Computed values

When the Σ5 (210)[001] symmetric tilt CSL boundary of an L1_2 Al3Sc bicrystal with carbon in interstitial boundary sites (0.89 solute atoms/nm²) is calculated with PBEsol (remark: not checked against measurements), the segregation energy from the same sort of site in bulk Al3Sc (negative if bound) (most stable site) is -0.37 eV.